BaSrTi2O6 (P4/mmm), +0.75% uniaxial strain along [001] by rigid-ion Morse (force field) -> E_strained − E_unstrained 0.309 meV/atom, σ (uniaxial, tension positive) 1.068 GPa
ordered Zr0.5Ti0.5O2 (C2/m), -1.5% isotropic strain within the (001) plane by PET-MAD-S 1.6+D3(BJ) (machine-learned potential) -> E_strained − E_unstrained 4.272 meV/atom, average in-plane normal stress (+ tensile, − compressive) -3.314 GPa
GeSb2SeTe3 (R3m), uniaxially strained by -0.75% along [11-20] by optB88-vdW -> E_strained − E_unstrained 0.283 meV/atom, σ (uniaxial, tension positive) -0.385 GPa
Ag4CuNiSn2 intermetallic (Pm), -1.2% isotropic strain within the (001) plane by MACE-MPA-0 (machine-learned potential) -> E_strained − E_unstrained 1.264 meV/atom, average in-plane normal stress (+ tensile, − compressive) -0.926 GPa
Te-I, applied [1-100]–[0001] shear of +3% by PET-OMAD-S+D3(BJ) (machine-learned potential) (remark: doubtful: it relaxed to a cell whose proportions differ from the given one's by over 8%) -> E_strained − E_unstrained 2.131 meV/atom, shear stress σ_s 0.782 GPa
MgZn5O6 (Cm), +1.6% biaxial strain in the (001) plane by rigid-ion Morse (force field) -> E_strained − E_unstrained 3.000 meV/atom, average in-plane normal stress (+ tensile, − compressive) 2.539 GPa
Co3NiSi4 (R3), -1.5% biaxial strain in the (0001) plane by PBE (remark: doubtful) -> E_strained − E_unstrained 6.420 meV/atom
gallium aluminum phosphide Ga2AlP3 (P3m1), +1% biaxial strain in (11-20), no Poisson relaxation by GFN1-xTB (tight binding) -> E_strained − E_unstrained 2.246 meV/atom, average in-plane normal stress (+ tensile, − compressive) 1.592 GPa
15R-SiC (R3m), +0.75% shear strain between [0001] and [11-20] by Tersoff (force field) -> E_strained − E_unstrained 0.290 meV/atom, shear stress σ_s 1.198 GPa
gallium nitride GaN, +2.4% biaxial strain in (11-20), no Poisson relaxation by GFN1-xTB (tight binding) -> E_strained − E_unstrained 10.38 meV/atom, average in-plane normal stress (+ tensile, − compressive) 5.038 GPa
zirconium tungsten carbide Zr4WC5 (R-3m), uniaxially strained by -3% along [0001] by MACE-MPA-0 (machine-learned potential) -> E_strained − E_unstrained 16.27 meV/atom, σ (uniaxial, tension positive) -13.53 GPa
ordered Sn0.5Ge0.25Si0.25 (P3m1), +0.75% isotropic strain within the (0001) plane by PET-OMAD-S (machine-learned potential) -> E_strained − E_unstrained 1.079 meV/atom, average in-plane normal stress (+ tensile, − compressive) 0.823 GPa
rocksalt NaF (Fm-3m), uniaxially strained by -1% along [110] by LDA -> E_strained − E_unstrained 0.303 meV/atom, σ (uniaxial, tension positive) -0.847 GPa
GeBi2Sb2Te7 (P3m1), +2% biaxial strain in (0001), no Poisson relaxation by rev-vdW-DF2 -> E_strained − E_unstrained 7.162 meV/atom, average in-plane normal stress (+ tensile, − compressive) 1.713 GPa
SiO2 (Cmcm), +0.5% isotropic strain within the (100) plane by PBEsol -> E_strained − E_unstrained 0.254 meV/atom, average in-plane normal stress (+ tensile, − compressive) 0.265 GPa
barium silver silicide Ba2AgSi3 (Fddd), uniaxially strained by -1.2% along [001] by PBE -> E_strained − E_unstrained 0.948 meV/atom, σ (uniaxial, tension positive) -0.884 GPa
trigonal Se (P3221), uniaxially strained by +1.6% along [11-20] by PBE+D3(BJ) -> E_strained − E_unstrained 0.413 meV/atom, σ (uniaxial, tension positive) 0.352 GPa
indium gallium zinc oxide InGaZnO4 (R3m), uniaxially strained by +2.4% along [11-20] by PBE -> E_strained − E_unstrained 2.976 meV/atom, σ (uniaxial, tension positive) 3.334 GPa
silver copper gallium selenide AgCuGa2Se4 (I-4), -1% isotropic strain within the (001) plane by SevenNet-l3i5 (machine-learned potential) -> E_strained − E_unstrained 0.842 meV/atom, average in-plane normal stress (+ tensile, − compressive) -0.559 GPa
K2NiF4-type Sr2MnO4, applied [100]–[001] shear of +1.12% by SevenNet-l3i5 (machine-learned potential) -> E_strained − E_unstrained 0.291 meV/atom, shear stress σ_s 0.623 GPa
NiSi2 (Fm-3m), -2% uniaxial strain along [111] by GFN1-xTB (tight binding) -> E_strained − E_unstrained 0.781 meV/atom, σ (uniaxial, tension positive) -1.200 GPa
cubic perovskite SrNbO3, -2.25% biaxial strain in (110), no Poisson relaxation by SevenNet-l3i5 (machine-learned potential) -> E_strained − E_unstrained 17.56 meV/atom, average in-plane normal stress (+ tensile, − compressive) -9.668 GPa
HfSiC2 (P63mc), +1.5% biaxial strain in the (10-10) plane by r2SCAN -> E_strained − E_unstrained 5.980 meV/atom, average in-plane normal stress (+ tensile, − compressive) 4.810 GPa
H2FeO2, isolated sheet, ε_biax = -0.5% in plane by MACE-MPA-0 (machine-learned potential) -> E_strained − E_unstrained 0.230 meV/atom, mean normal membrane stress (tension positive) -0.390 N/m